DFT results

formula; system; theory; remark; shortest bond length Si-N [Å]; longest bond length Si-N [Å]; bond length Si-C (to the adsorbate) [Å]
pristine β-Si3N4(10-10); "surface Si atom (bonded to 3 N, and to C of the adsorbate; 0.5 Å above the adsorbate-free surface's top heavy atom; one of 2 alike) beside reacted InMe3 (split into CH3In (on N) and 2 × CH3 (on Si)), adsorbate coverage of 0.76 per nm²"; r²SCAN+rVV10; other products may be lower; 1.72; 1.76; 1.85